Si in Fd-3m, no. 227, under a constant hydrostatic pressure of 4 GPa, in shear on (111) along [11-2], other stresses relaxed, stress and strain counted from the hydrostatic state; r2SCAN meta-GGA; separation of the neighboring silicon atoms pulled apart most when sheared to 38.5% strain 2.385 Å; separation of the neighboring silicon atoms pulled apart most when sheared to 42% strain 2.392 Å
CoSi2 (cobalt silicide) in Fm-3m, no. 225, fluorite-type structure, in biaxial tension in (100), equal strains in the plane, free along its normal; r2SCAN meta-GGA (remark: past the first instability in r2SCAN); interatomic distance of the Si-Si neighbours stretched most by the load at 14% biaxial strain 3.028 Å; interatomic distance of the Si-Si neighbours stretched most by the load at 16% biaxial strain 3.081 Å; interatomic distance of the Si-Si neighbours stretched most by the load at 18% biaxial strain 3.135 Å; interatomic distance of the Si-Si neighbours stretched most by the load at 20% biaxial strain 3.188 Å; interatomic distance of the Si-Si neighbours stretched most by the load at 22% biaxial strain 3.241 Å; interatomic distance of the Si-Si neighbours stretched most by the load at 24% biaxial strain 3.294 Å